Simulation summary

## near-interfacial V_In defect with one H atom added, a-HfO2 on a-In3GaZn2O8, 3.2 Å into the a-In3GaZn2O8 from interface 1
HISS results
remark: one site in one model; the same calculation in HSE06 missed its lab check
Fermi level above the amorphous In3GaZn2O8 VBM at which charge states 0 and -2 have equal formation energy: 1.84 eV

## near-interfacial V_O defect with one N atom added, a-Al2O3 on a-In3GaZn2O8, 0.4 Å into the a-Al2O3 from interface 1
TASK results
remark: one site in one model; the same calculation in HSE06 missed its lab check
Fermi level above the amorphous In3GaZn2O8 VBM at which charge states +2 and +1 have equal formation energy: 0.43 eV
Fermi level above the amorphous In3GaZn2O8 VBM at which charge states +1 and -1 have equal formation energy: 0.53 eV